First-principles data

crystal  symmetry  theory  result
Ba2BiAlO6  P21/m  DFT-r2SCAN  E_f -2.37 eV/atom
TlBi2GaO6  Pcc2  DFT-r2SCAN  ρ 8.57 g/cm3; decomposition energy (negative if stable) 46 meV/atom; energy of cohesion 3.97 eV/atom